Computed values

Experimentally, BiTaO4 (phase not stated) has a band gap of 2.7 eV. TPSS gives the bismuth tantalum oxide BiTaO₄ (space group Pmn2₁) a calculated bandgap of 2.41 eV.

As measured, GeO2 (P3121) has a band gap of 6.6 eV (hexagonal, quartz type). HSE06 gives alpha-quartz GeO₂ a calculated bandgap of 5.31 eV.

HSE06@PBE predicts that an ultrathin sheet of Sn₂Pt₂S₇Se (space group Cm) (thickness of 2 layers) has a calculated bandgap of 2.09 eV.

PW91 gives a (110) film of BaS (about 11 Å thick, with Pb for the outermost Ba) a calculated bandgap of 0.58 eV.